Calculated properties

At the ωB97M-V/SMD//B3LYP-D4 level, transition state 2 of the aqueous-phase SnF3-OSn(OH)3 + HCl reaction (Sn–O scission, cluster model of SnO2) (3 further explicit waters, etchant at 1 mol/L, its parts already together, a path on which the metal first binds the new group; at this point: Sn-O breaks) shows a central Sn atomic charge (IAO) of 1.96 e and an IAO-derived partial atomic charge on the O being displaced of -0.93 e.